Calculated properties

Na2LiN3O6(010) slab in Imm2, orthorhombic, 15.4 Å film / SevenNet-l3i5 (machine-learned potential) / surface formation energy: 0.19 J/m²
Sn2Si4C3Ge3 in Pmm2, orthorhombic / DFT (PBEsol) / unit-cell parameter a: 3.624 Å / lattice constant b: 11.12 Å / unit cell dimension c: 5.084 Å
Hg2ZnSTe2(010) slab in Imm2, orthorhombic, 6.6 Å film / DFT (PBEsol) / CBM depth below vacuum: 4.32 eV
AlIr in R-3m, (11-20) surface, 7.0 Å film / DFT (LDA) / average nearest-neighbor distance: 2.544 Å / separation of the film's two opposite outermost atomic planes: 5.686 Å / shortest interatomic contact: 2.477 Å
intermetallic SrZrBi2 in R-3m, rhombohedral / PET-OMat-S (machine-learned potential) / E_f: -0.54 eV atom⁻¹
CaSc2CO2(100) slab in I4/mmm, tetragonal, 3.9 Å film / DFT (PBE) / surface formation energy: 0.82 J/m²
HfTiSe2Te2 in P2/m, monoclinic, free-standing 2D crystal, 2 layers / PBE+D3(BJ) / density of states N(E) averaged over approximately EF ± 0.2 eV: 0.282 states/eV per atom
SrCd2PSb(11-20) slab in P3m1, trigonal, 6.8 Å film / vdW-DF-cx / IP: 3.95 eV
KNa2BN2 in I4/mmm, tetragonal, substitutional Cu impurity at the Na site, 1 in 10 / MACE-MPA-0 (machine-learned potential) / substitutional energy: 1.01 eV
lanthanum aluminum telluride LaAlTe3 in I-4m2, tetragonal / PBEsol+D3(BJ) / calculated E_gap (HOMO-LUMO): 0.000 eV
wurtzite AlAs in P63mc, (10-10) surface, 10.5 Å film / HSE03 / CBM depth below vacuum: 3.58 eV [observed: AlAs (F-43m): electron affinity 3.5 eV (approximate value)]
HfNbCN(11-20) slab in R3m, rhombohedral, 6.4 Å film / DFT (PBE) / workfunction: 3.60 eV
SnHf2SiO8 in P-1, triclinic / DFT (PBE) / electron band mass: 0.44 m0
ordered Hf0.5Zr0.5N in Pmma, orthorhombic, substitutional W impurity at the Hf site, 12.5% W / DFT (PBEsol) / density of states N(E) averaged over approximately EF ± 0.4 eV: 0.284 states/eV per atom
TiMoAl4 in Amm2, Ga substituting for Al (site 3 of 4), 1 in 24 / r2SCAN+rVV10 / density of states N(E) averaged over approximately EF ± 0.4 eV: 0.567 states/eV per atom
β-WP2(100) slab, 9.5 Å film / SevenNet-0 (machine-learned potential) / surface formation energy: 1.42 J/m²